With rev-vdW-DF2, we obtain for the band of the O-H stretch of OH bonded to Si (one mode per cell) at the reacting site after the step O-H* + (O)2Hf(C5H5)(NMe2)* → (O)3Hf(C5H5)* + HNMe2 (earlier: HfCp(NMe2)3 binds at O-H and loses NMe2 as HNMe2, then the grafted group loses NMe2 as HNMe2 to another O-H) on amorphous SiO₂ surface model (OH coverage = 4.1 nm⁻²) (1.5 nm² per periodic cell) (remark: not checked against measurements; one small patch, and a learned potential made the glass; the product may have lower forms) an infrared intensity (per cell, field normal to the surface) of 0.5 km/mol.